Computed values

Compound, Symmetry, Case, Theory, Remark, Result, observed
SrC2-II, C2/c, -3% uniaxial strain along [001], optB88-vdW, doubtful, hole conductivity effective mass (directional harmonic mean) 5.385 m₀, -
tetragonal Zn5S4Se, #119, -2.4% biaxial strain in the (001) plane, optB88-vdW, -, hole conductivity effective mass (directional harmonic mean) 0.363 m₀; E_strained − E_unstrained 6.346 meV/atom; mean biaxial stress (tension positive) -2.078 GPa, -
triclinic As5P3O12, #1, -, PBEsol+D3, doubtful, hole conductivity effective mass (directional harmonic mean) 4.045 m₀, -
cubic LaSnScTiO6, #216, -, r2SCAN, doubtful, hole conductivity effective mass (directional harmonic mean) 0.898 m₀, -
hexagonal Rb5AgTe3, #189, at 2 GPa, LDA, -, hole conductivity effective mass (directional harmonic mean) 1.130 m₀, -
cubic Y3Au3Sb4, #220, -1.2% biaxial strain in the (001) plane, r2SCAN, -, hole conductivity effective mass (directional harmonic mean) 0.794 m₀; E_strained − E_unstrained 3.491 meV/atom; mean biaxial stress (tension positive) -1.921 GPa, -
monoclinic CdHgI4, #12, -, GLLB-SC, doubtful, hole conductivity effective mass (directional harmonic mean) 0.801 m₀, -
orthorhombic W3MoSe8, #25, "+3% biaxial strain in the (010) plane, other dimensions held", optB88-vdW, -, hole conductivity effective mass (directional harmonic mean) 0.799 m₀, -
alpha-PbO2-type TiO2, -, +1.5% biaxial strain in the (100) plane, PBE, -, hole conductivity effective mass (directional harmonic mean) 1.132 m₀; E_strained − E_unstrained 3.960 meV/atom; mean biaxial stress (tension positive) 4.254 GPa, "unstrained TiO2 (anatase, I41/amd): hole mass 0.8 m_e"
glaserite-type K3NaCr2O8, -, -2% biaxial strain in the (10-10) plane, PBEsol, doubtful, hole conductivity effective mass (directional harmonic mean) 3.478 m₀, -
monoclinic YTaO4, #4, +2% biaxial strain in the (001) plane, WC, -, hole conductivity effective mass (directional harmonic mean) 2.377 m₀, -
tetragonal KScSn2O6, #123, -, r2SCAN, -, hole conductivity effective mass (directional harmonic mean) 1.490 m₀, -
monoclinic Sc5GaN6, #10, -, RPBE, -, hole conductivity effective mass (directional harmonic mean) 0.384 m₀, -
trigonal Ga5AlN6, #157, -, PBE, -, hole conductivity effective mass (directional harmonic mean) 0.456 m₀, -
Cs2NaYCl6, Fm-3m, -, r2SCAN, doubtful, hole conductivity effective mass (directional harmonic mean) 1.808 m₀, -
cubic CdTe, -, +2.4% uniaxial strain along [110], revPBE, -, hole conductivity effective mass (directional harmonic mean) 0.188 m₀, unstrained CdTe (F-43m): hole mass 0.72 m_e
RbAgBr2, P-3m1, -, PBE, -, hole conductivity effective mass (directional harmonic mean) 1.243 m₀, -
tetragonal HgBe4Te5, #82, -, LAK, -, hole conductivity effective mass (directional harmonic mean) 0.299 m₀, -
Al5As2Sb3, I-4m2, -, PBEsol, -, hole conductivity effective mass (directional harmonic mean) 0.185 m₀; VRH shear modulus G 32.04 GPa; aggregate Young's modulus Y (VRH) 81.58 GPa; single-crystal elastic constant C11 109.2 GPa; single-crystal elastic constant C12 25.90 GPa, -
SrSc2ZrO6, P4/mmm, -, PBEsol, doubtful, hole conductivity effective mass (directional harmonic mean) 0.966 m₀, -
monoclinic Ga2GeSiO7, #8, -, PBEsol, doubtful, hole conductivity effective mass (directional harmonic mean) 2.507 m₀, -
rhombohedral KLiTaNbSe6, #146, -, PBEsol, -, hole conductivity effective mass (directional harmonic mean) 0.696 m₀, -
Pb2STe, Pmm2, -, GLLB-SC, -, hole conductivity effective mass (directional harmonic mean) 0.162 m₀, -
Cs2LiGaH4F2, C2/m, "+2% uniaxial strain along [001], other dimensions held", LDA, doubtful, hole conductivity effective mass (directional harmonic mean) 0.800 m₀, -